CH2CH* → CH2C* + H* on Al/Sc-terminated Al3Sc(111)
functional: r2SCAN+rVV10//rev-vdW-DF2
remark: not checked against measurements
reaction energy for separately adsorbed reactants and products: -0.09 eV

OH-terminated amorphous InGaZnO4 (6.9 OH nm⁻²), reaction HfCl4 → HfCl3* + Cl* at a full inhibitor layer of butanethiol (bound by BuSH + OH* → C4H9S* + H2O; 5.2 per nm²), less one molecule per cell,, surface cell area 1.16 nm²
functional: r2SCAN+rVV10
remark: not checked against measurements; one patch of a glass that a learned potential made; the slab has a lower form
E(adsorbed products) − E(separated reactants): -2.03 eV

the reaction H2* → 2 H* on Mo(321) precovered with 10.8 F per nm², 1.11 nm² cell
functional: RPBE//rev-vdW-DF2
remark: not checked against measurements
reaction energy for separately adsorbed reactants and products: -0.25 eV

bare Cu(111), reaction [C4H9S]* + Hf(OtBu)4 → OtBu* + [C4H9S]Hf(OtBu)3* (Hf(OtBu)4 = tetrakis(tert-butoxo)hafnium) at a full inhibitor layer of butanethiol (bound by BuSH → C4H9S* + ½ H2; 6.1 per nm²), less one molecule per cell,, 1.48 nm² cell
functional: rev-vdW-DF2//r2SCAN+rVV10
remark: not checked against measurements; a product has no bond to the surface, and might desorb; a surface atom is drawn up, over an unknown barrier
E(adsorbed products) − E(separated reactants): 1.79 eV

reaction SiCl* + H* → HCl* + Si* on Mo/Si-terminated tetragonal MoSi2(110)
functional: r2SCAN+rVV10//rev-vdW-DF2
remark: not checked against measurements
reaction energy for separately adsorbed reactants and products: 0.81 eV

OH-terminated amorphous Al2O3 (7.2 OH nm⁻²), reaction [C4H12NSi]* + Mo(CO)6 → [C4H12NSi]Mo(CO)5* + CO at a full inhibitor layer of bis(dimethylamino)dimethylsilane (bound by SiMe2(NMe2)2 + H* → SiC4H12N* + C2H7N; 1.8 per nm²), surface cell area 1.11 nm²
functional: ωB97M-V//r2SCAN+rVV10
remark: not checked against measurements; one patch of a glass that a learned potential made; the slab has a lower form
E(adsorbed products) − E(separated reactants): 0.20 eV
reaction energy to the fully separated products, referenced to the separated reactants: 0.40 eV

the reaction CH2CH* → CH2* + CH* on Ru(10-15)
functional: optB88-vdW//rev-vdW-DF2
remark: not checked against measurements
reaction energy for separately adsorbed reactants and products: -0.36 eV

reaction Rh(cod)(Cp)* → Rh(cyclo[CCH2CH2CHCHCH2CH2CH])(Cp)* + H* on Rh(211), cod: 1,5-cyclooctadiene
functional: r2SCAN+rVV10//rev-vdW-DF2
remark: this method puts whole depositions too far uphill; the slab's lower magnetic state isn't used
reaction energy for separately adsorbed reactants and products: -1.69 eV